crystal  symmetry  case  functional  average nearest-neighbor distance [angstrom]  separation of the film's two opposite outermost atomic planes [angstrom]  shortest nearest-neighbor distance [angstrom]
orthorhombic ordered Zr₀.₅Ti₀.₅Si (100)  Pmn2₁, orthorhombic  5.6 Å film  GGA-PBEsol  2.487  3.886  2.384